A 2D slab of MoS2 was studied in HSE06@PBE, where its computed band gap equals 2.3 eV. GeSiN2O (space group Cm, no. 8) was studied in HSE06@PBE, where its computed band gap equals 4.9 eV. ZrSn3S3Se5 (space group P3m1) was studied in HSE03, where its computed band gap equals 1.0 eV. TiMo3Ru4 (space group Cmmm) was studied in LDA, where its computed band gap equals 0.0 eV. ScInN2 (space group R-3m) was studied in HSEsol, where its computed band gap equals 3.0 eV. Within GW (G₀W₀@PBE), ordered In0.5Al0.5N (space group P3m1, no. 156) is found to have a computed band gap of 1.7 eV. In experiments on In0.5Al0.5N (alloy, wurtzite, P63mc), the optical gap is 2.56 eV (film, sputtered on sapphire, degenerate n-type 10^20-10^21 cm-3, Burstein-Moss shifted). Sn3As4 (space group P63/m, no. 176) was studied in HSEsol, where its computed band gap equals 0.0 eV. Within PBEsol, ordered TiGa0.25Al0.75 (space group Cmmm, no. 65) is found to have a computed band gap of 0.0 eV.